{"formula": "CH2CHCHCH2(ads) on Mo(110)", "case": "lateral cell area: 1.12 nm²", "xc": "rev-vdW-DF2", "remark": "a forced packing, past saturation", "work function (4.5 per nm²) [eV]": 3.82, "mean Bader charge per adsorbate (4.5 per nm²) [e]": -0.89}
{"formula": "1T-HfS2", "case": "lithium interstitial, at the chemical-potential limit giving the lowest formation energy, Δμ(Li) = -1.66 eV (elemental reference)", "xc": "r2SCAN+rVV10 with HSE06 band edges", "remark": "a lower state may be missing; not checked against measurements", "formation energy with Fermi level at valence band top (charge +1) [eV]": -1.65, "formation energy with Fermi level in mid gap [eV]": -0.72}